- Hf$_3$Se$_2$, neutral hafnium vacancy defect (8-fold site) in a sheet, 20-atom cell: r2SCAN meta-GGA thickness d from the bottommost to the topmost atom 5.584 angstrom, average outward displacement of the defect's nearest neighbors -0.102 angstrom, largest displacement of a host atom 0.186 angstrom
- strontium dithionate, chlorine substituting for sulfur in a sheet, 12.5% Cl: HSE06 hybrid DFT thickness d from the bottommost to the topmost atom 3.630 angstrom, ⟨d⟩ from the doped site to its 3 NNs 1.474 angstrom, relative variation of the area per atom -2.181 %
- Pb$_3$CdSSe$_3$, neutral selenium on the sulfur site in a sheet, 32-atom cell: HSE06 hybrid DFT thickness d from the bottommost to the topmost atom 3.265 angstrom, average outward displacement of the defect's nearest neighbors 0.045 angstrom, largest displacement of a host atom 0.051 angstrom
- Ag2HfCl6, neutral Cl vacancy in a sheet, 36-atom cell: r2SCAN meta-GGA thickness d from the bottommost to the topmost atom 4.386 angstrom, average outward displacement of the defect's nearest neighbors 0.486 angstrom, largest displacement of a host atom 1.153 angstrom
- germanium monoxide, aluminum substituting for germanium in a sheet, 12.5% Al: HSE06 hybrid DFT thickness d from the bottommost to the topmost atom 2.276 angstrom, ⟨d⟩ from the doped site to its 3 NNs 1.788 angstrom, relative variation of the area per atom 1.783 %
- ordered PtS$_{0.5}$Se$_{1.5}$, neutral selenium vacancy defect (site 6 of 6) in a sheet, 36-atom cell: HSE06 hybrid DFT thickness d from the bottommost to the topmost atom 2.861 angstrom, average outward displacement of the defect's nearest neighbors -0.030 angstrom, largest displacement of a host atom 0.101 angstrom
- brucite-type H$_2$CoO$_2$, freestanding sheet, 3 layers: r2SCAN+rVV10 thickness d from the bottommost to the topmost atom 13.14 angstrom, average interlayer spacing 4.550 angstrom
- Mo4S5Se2Te, neutral Te-on-Se antisite (site 2 of 2) in a sheet, 36-atom cell: r2SCAN meta-GGA thickness d from the bottommost to the topmost atom 3.676 angstrom, average outward displacement of the defect's nearest neighbors 0.005 angstrom, largest displacement of a host atom 0.061 angstrom